First-principles data

At the DFT (r2SCAN) level, Cd$_{6}$S$_{5}$O (space group R3) shows a heat of formation of -0.84 eV/atom.